{"compound": "Cs2CrBr6", "space_group": "Fm-3m", "method": "r2SCAN+U+rVV10", "formation enthalpy [eV atom⁻¹]": -1.36}